Computed values

Task: estimate the HSE result for a manganese–indium defect pair (MnGa–InGa) in wurtzite gallium nitride in P63mc (charge +2, spin 1, about C1 symmetry, nucleus: Ga with 4 N at 1.92 to 2.04 Å, 3.19 Å from the atom with the most spin).
Answer: quadrupole coupling eQVzz/h of ⁶⁹Ga 29.3 MHz, field-gradient asymmetry η 0.08, net spin on the atom (in its Voronoi cell) 0.008 electrons, net s spin on the atom (in its PAW sphere) 0.003 electrons, net p spin on the atom (in its PAW sphere) 0.006 electrons and net d spin on the atom (in its PAW sphere) -0.001 electrons